First-principles data

Calculations on a Ga atom (bonded to 4 O; 2.42 Å from the defect) at interstitial H (charge -1; as a hydroxyl; nearest metals Ga at 2.4 Å, Ga at 2.7 Å, Ga at 2.8 Å, Ga at 2.9 Å and Ga at 3.1 Å) in amorphous Ga2O3 with r2SCAN (remark: not checked against measurements; a learned potential made the glass; metals trap two of the electrons, and in HSE06 such forms are almost never as stable as charge +1; without the cell's charged background, about 0.2 eV higher per unit of positive charge; with the core hole its sign may differ) yield an initial-state Ga 1s core-level shift (CLS) from the mean Ga binding energy in the defect-free film of -0.17 eV and a change in the atom's initial-state Ga 1s binding energy on introducing the defect of -0.37 eV.
With r2SCAN, we obtain for a Ga atom (bonded to 4 O; 2.90 Å from the defect) at an O vacancy holding two H (charge 0; as two H on metals; the missing O was bonded to 2 Ga and 2 Zn; nearest metals Zn at 1.8 Å, Ga at 2.0 Å, Ga at 2.1 Å, Zn at 2.3 Å and Ga at 3.3 Å) in amorphous Ga-Zn oxide (Ga:Zn = 5:1) (remark: not checked against measurements; a learned potential made the glass; with the core hole its sign may differ) an initial-state Ga 1s core-level shift (CLS) from the mean Ga binding energy in the defect-free film of 0.41 eV and a change in the atom's initial-state Ga 1s binding energy on introducing the defect of 0.10 eV.
With r2SCAN, we obtain for a Ga atom (bonded to 4 O; to 5 O without the defect; 2.81 Å from the defect) at interstitial H (charge -1; as a hydroxyl; nearest metals Ga at 2.5 Å, Ga at 2.6 Å, Zn at 2.6 Å, In at 2.7 Å and Ga at 2.8 Å) in a-InGaZnO4 obtained at a quenching rate of 270 K ps⁻¹ (remark: not checked against measurements; a learned potential made the glass; it may ionize in a larger cell; metals trap two of the electrons, and in HSE06 such forms are almost never as stable as charge +1; includes a lasting rearrangement of the glass; without the cell's charged background, about 0.2 eV higher per unit of positive charge; with the core hole its sign may differ) an initial-state Ga 1s core-level shift (CLS) from the mean Ga binding energy in the defect-free film of -0.03 eV and a change in the atom's initial-state Ga 1s binding energy on introducing the defect of 0.14 eV.
Calculations on a Ga atom (bonded to 5 O; 2.32 Å from the defect) at interstitial H (charge -1; as a hydroxyl; nearest metals Ga at 2.3 Å, In at 2.4 Å, Zn at 2.7 Å, In at 2.7 Å and Zn at 2.8 Å) in non-crystalline In–Ga–Zn oxide with [In]:[Ga]:[Zn] = 2:1:2 with r2SCAN (remark: not checked against measurements; a learned potential made the glass; it may ionize in a larger cell; metals trap two of the electrons, and in HSE06 such forms are almost never as stable as charge +1; without the cell's charged background, about 0.2 eV higher per unit of positive charge; with the core hole its sign may differ) yield an initial-state Ga 1s core-level shift (CLS) from the mean Ga binding energy in the defect-free film of 0.33 eV and a change in the atom's initial-state Ga 1s binding energy on introducing the defect of 0.47 eV.